Calculated properties

Formula, Symmetry, Case, Method, Remark, Result
hexagonal TaCu intermetallic, #187, -, GGA-PBEsol, -, density of states within about 0.2 eV of the Fermi level 0.616 states/eV per atom; mean Fermi velocity 4.836 10⁵ m/s
NiAs-type MoN, P63/mmc, +1% biaxial strain in the (0001) plane, SCAN, -, density of states within about 0.2 eV of the Fermi level 0.465 states/eV per atom; mean Fermi velocity 7.080 10⁵ m/s
9R lithium, #166, -, BLYP, -, density of states within about 0.2 eV of the Fermi level 0.491 states/eV per atom; mean Fermi velocity 7.653 10⁵ m/s
rhombohedral zirconium rhodium aluminum antimonide (Zr2Rh4AlSb), #166, +1% equibiaxial strain in (0001), GGA-PBEsol, -, "density of states within about 0.2 eV of the Fermi level 0.455 states/eV per atom; energy relative to the unstrained cell 2.727 meV/atom; mean in-plane stress, positive in tension 2.624 GPa"
tetragonal Fe4Co3Pt intermetallic, #123, fixed Fe4Co3Ni cell, LAK, -, density of states within about 0.2 eV of the Fermi level 0.611 states/eV per atom; spin polarisation near the Fermi level -61.02 %; largest spin moment on one atom 3.102 μB
HfTaSnS6, P3m1, -, DFT-LDA, -, density of states within about 0.2 eV of the Fermi level 0.254 states/eV per atom
monoclinic ordered PtGe0.5Si0.5, #11, +2.25% [010]/[001] shear strain, DFT-LDA, -, density of states within about 0.2 eV of the Fermi level 0.268 states/eV per atom
monoclinic RuCo5 intermetallic, #12, "biaxially strained by -3% in the (100) plane, cell otherwise fixed", GGA-PBEsol, -, "density of states within about 0.2 eV of the Fermi level 1.519 states/eV per atom; spin polarisation near the Fermi level -15.21 %; largest spin moment on one atom 1.367 μB; energy relative to the unstrained cell 37.80 meV/atom; mean in-plane stress, positive in tension -19.95 GPa"
orthorhombic platinum indium phosphide (Pt2InP), #31, -2% [001] uniaxial strain, GGA-PBEsol, -, "density of states within about 0.2 eV of the Fermi level 0.327 states/eV per atom; energy relative to the unstrained cell 3.020 meV/atom; uniaxial stress, positive in tension -2.804 GPa"
orthorhombic Ti4VCN4, #71, -0.8% equibiaxial strain in (001), revPBE, -, density of states within about 0.2 eV of the Fermi level 0.457 states/eV per atom
cubic manganese monosilicide, #221, -, GGA-PBE, -, density of states within about 0.2 eV of the Fermi level 0.990 states/eV per atom; mean Fermi velocity 3.902 10⁵ m/s
Janus MoSSe, P3m1, on the lattice of GeSSe, rev-vdW-DF2, doubtful, density of states within about 0.2 eV of the Fermi level 0.427 states/eV per atom